Simulation summary

Ca<sub>2</sub>TlSbTe<sub>4</sub> (Cmmm) was studied in HSE06, where its theoretical band gap equals 0.70 eV.
Ge2SiC3 (Cmc21) was studied in HSE06, where its theoretical band gap equals 3.30 eV.